Simulation summary

Zr2(PO4)2(SO4) in Cc
functional: r²SCAN + SOC
spin splitting of the valence band: 1 meV
spin-splitting energy ΔE (CB): 26 meV

C12H10CdCl2N2O6 in P21/c
functional: r²SCAN+rVV10
density-of-states mass md* for holes: 4.7 m₀
effective DOS Nv (T = 300 K): 2.5e+20 cm^-3
energy offset between the first and second valence bands: 0.00 eV